{"compound": "CuPt-ordered GaP0.5As0.5", "method": "GFN1-xTB (tight binding)", "maximum zone-centre phonon frequency ω_max of the modelled cell [cm-1]": 333.7}
{"compound": "cubic intermetallic SrSn3", "space_group": "Pm-3m, #221", "method": "MACE-MPA-0 (machine-learned potential)", "maximum zone-centre phonon frequency ω_max of the modelled cell [cm-1]": 126.2}
{"compound": "tetragonal HfSiO4 (hafnium silicate)", "space_group": "I41md, #109", "method": "MACE-MPA-0 (machine-learned potential)", "maximum zone-centre phonon frequency ω_max of the modelled cell [cm-1]": 881.9}
{"compound": "zinc-blende Si0.5Ge0.5", "space_group": "F-43m, #216", "method": "PET-OMAD-S (machine-learned potential)", "maximum zone-centre phonon frequency ω_max of the modelled cell [cm-1]": 402.9}